Computed values

chlorine-assisted activation H2* + Cl* → HCl* + H* on Mo(110) precovered with 8.9 Cl per nm², simulation cell of 1.12 nm² in the surface plane / RPBE//rev-vdW-DF2 (remark: the layer rearranges into a higher form than its reference, and a lower one may exist; the barrier may be too high, as the path starts above the reactants' lowest state) / reverse reaction barrier with respect to separately adsorbed products: 1.10 eV